YNbPdZn in Pm by GGA-PBE => mean distance between the palladium site and the 5 closest atoms 2.766 angstrom